DFT results

With r2SCAN, we obtain for LaMg3Sb5Se6S6(10-1) surface [Cm] a surface energy σ of 0.25 J m⁻². Calculations on Zn4Sn3TaN8(20-1) surface [Cm] with r2SCAN yield a surface energy σ of 0.88 J m⁻². Calculations on ScMoC2(10-11) surface [P6_3/mmc] with r2SCAN yield a surface energy σ of 2.22 J m⁻². With r2SCAN, we obtain for the (211) surface of Ca3N2 [Ia-3] (remark: may be polar) a surface energy σ of 1.10 J m⁻². Calculations on Dy4PbSb3(100) surface [Pm-3m] with r2SCAN yield a surface energy σ of 0.66 J m⁻². Calculations on InSn2Br5(100) surface [I4/mcm] with r2SCAN+rVV10 yield a surface energy σ of 0.24 J m⁻². With r2SCAN+rVV10, we obtain for the (100) surface of Al4GeSe3S [P1] a surface energy σ of 0.65 J m⁻². Calculations on chalcopyrite MgSnAs2(100) surface [I-42d] with r2SCAN+rVV10 yield a surface energy σ of 0.84 J m⁻². Calculations on the (10-11) surface of CaNb2O6 [P-3] with r2SCAN yield a surface energy σ of 0.67 J m⁻². Calculations on the (112) surface of LiNiRhSb [P4/nmm] (no spin) with PBEsol yield a surface energy σ of 1.13 J m⁻². Calculations on the (10-10) surface of Co3Ir [P63/mmc] with r2SCAN yield a surface energy σ of 2.24 J m⁻². Calculations on the (10-17) surface of ScTi4B6C2 [R-3m] with r2SCAN yield a surface energy σ of 2.95 J m⁻². With r2SCAN+rVV10, we obtain for NaCu5S3(21-30) surface [P6_322] a surface energy σ of 0.68 J m⁻². Calculations on Cd2In6Sn2AsP9(01-3) surface [P1] with r2SCAN+rVV10 yield a surface energy σ of 0.84 J m⁻². With r2SCAN+rVV10, we obtain for thionyl fluoride(13-1) surface [Cm] (remark: perhaps lowered by a distortion) a surface energy σ of 0.13 J m⁻². With r2SCAN+rVV10, we obtain for the (11-20) surface of wurtzite MgS [P63mc] a surface energy σ of 0.74 J m⁻². With r2SCAN, we obtain for Y3GeS2(105) surface [Immm] a surface energy σ of 0.85 J m⁻². With r2SCAN+rVV10, we obtain for the (001) surface of Rb2BrCl5 [Pmc21] a surface energy σ of 0.22 J m⁻². With r2SCAN, we obtain for Cs8Te(210) surface [I4/m] (remark: perhaps lowered by a distortion) a surface energy σ of 0.07 J m⁻². Calculations on the (110) surface of RuB [I41md] with r2SCAN yield a surface energy σ of 2.70 J m⁻². With r2SCAN, we obtain for Li2Cu5S5(0001) surface [P6_3/mmc] a surface energy σ of 0.14 J m⁻². Calculations on NaMgScTeSe2(010) surface [Imm2] with r2SCAN yield a surface energy σ of 0.29 J m⁻². Calculations on ScBeB(20-23) surface [P6_3/mmc] with r2SCAN yield a surface energy σ of 2.07 J m⁻². Calculations on Sb2Se2S(100) surface [Pnma] with r2SCAN+rVV10 yield a surface energy σ of 0.20 J m⁻².